Al1 As3 Ga2 (010) (Imm2), 6.0 Å slab by HSE06@PBE -> ionisation energy 5.65 eV